Q: What does r²SCAN on r²SCAN+rVV10 geometries give for a surface Cu atom (bonded to 9 Cu, and to 2 C of the adsorbate; level with the adsorbate-free surface's top heavy atom) beside intact adsorbed hexafluorobutadiene on bare Cu(111) surface (θ = 1.14 nm⁻²)?
A: The Q_Bader of Cu (ground state) is 0.08 e and the atoms-in-molecules (AIM) charge on Cu with the core vacancy present and its charge counted is 0.58 e.

Task: estimate the r²SCAN+rVV10 result for one Cu atom on free-standing monolayer graphene with a single C vacancy at 6% biaxial stretching (in its adsorbed configuration).
Answer: Bader charge of Cu 0.68 e, Hirshfeld magnetic moment of Cu 0.81 μB, total spin moment M_tot 3 μB and r_min(Cu–C) 1.87 Å